According to PET-MAD-S 1.6+D3(BJ) (machine-learned potential), ferroelectric lithium metatantalate (ε_[11-20] = -0.75%, uniaxial) has an energy relative to the unstrained cell of 0.395 meV/atom and a uniaxial stress, positive in tension of -1.615 GPa.
According to DFT-r2SCAN, trigonal CHf2N2Ti [P-3m1] has a density of states within about 0.2 eV of the Fermi level of 0.330 states/eV per atom.
At the DFT (LDA) level, rhombohedral ordered In0.5Ga0.5Bi [R3m] (biaxial ε_∥ = +1.6%, (0001) plane) shows a lattice constant a of 4.637 Å, a lattice constant c of 22.20 Å, a density of 7.261 g/cm³, a mean distance to the nearest neighbour of 2.771 Å, a shortest distance from In to its first shell of neighbours of 2.863 Å and a longest distance from In to its first shell of neighbours of 2.882 Å.
According to AM05, Cd2SeTe [P3m1] has a volume of 32.1 Å³ per atom.